Mo$_{2}$SiO$_{7}$ (space group P2) | r2SCAN+rVV10 (remark: the magnetic order is undecided) | net spin moment: 0.04 Bohr magnetons per atom
TiNbNi$_{2}$ (space group Pm), spin-unpolarized | r2SCAN meta-GGA | enthalpy of formation: -0.31 eV atom⁻¹
pyrochlore Y$_{2}$Ti$_{2}$O$_{7}$ | HSE06 hybrid DFT | computed E$_{g}$^dir: 4.52 eV
AgF2 (space group Pna21), bands: r2scan | r2SCAN meta-GGA | frontier d-electron bandwidth W: 1.55 eV | dominant hopping parameter t for the frontier d bands: 0.219 eV | frontier d-level spread: 0.00 eV
CaCr$_{6}$Sn (space group P2$_{1}$/m) | r2SCAN meta-GGA | average volume per atom: 17.3 Å³ per atom
La$_{7}$Ti$_{4}$OsO$_{21}$ (space group P$\bar{3}$c1), transition: Néel | HSE06 fit to orders | Weiss temperature θ from exchange constants fitted to HSE06 spin-configuration energies: -85 K
Nb$_{6}$Mn$_{6}$BeGeSi$_{2}$As$_{2}$ (space group P3) | r2SCAN meta-GGA | mass density: 7.37 g cm⁻³ | decomposition energy ΔE$_{d}$ (compound minus competing phases): 3 meV atom⁻¹ | cohesive energy: 4.98 eV atom⁻¹ | density of states at the Fermi energy: 0.59 per eV per atom
HfTiMnNiSi$_{2}$ (space group P2$_{1}$/m) | r2SCAN+rVV10 | enthalpy of formation: -0.80 eV atom⁻¹
Rh | r2SCAN meta-GGA | enthalpy of formation: 0.00 eV atom⁻¹
(0001)-oriented SnSb$_{4}$Se$_{4}$ surface (space group P$\bar{3}$m1) | r2SCAN+rVV10 | surface energy per unit area: 0.19 J/m²
AuInHfO5 (space group C2/m) | r2SCAN meta-GGA | net spin moment: 0.00 Bohr magnetons per atom
BiRh$_{3}$S$_{6}$ (space group Pc) | r2SCAN+rVV10 | average volume per atom: 18.6 Å³ per atom